CsTe$_{3}$TmZn (space group Cmcm), V$_\text{Cs}$ defect by r²SCAN+rVV10 with HSE06 band edges (remark: 4f levels left out) -> transition level above valence band (0/-1) 0.05 eV, transition level below conduction band (0/-1) 2.04 eV
stibiocolumbite (NbO$_{4}$Sb), W$_\text{Nb}$ defect by HSE06 -> transition level above valence band (+1/0) 2.87 eV, transition level below conduction band (+1/0) 0.86 eV, transition level above valence band (0/-1) 3.28 eV, transition level below conduction band (0/-1) 0.45 eV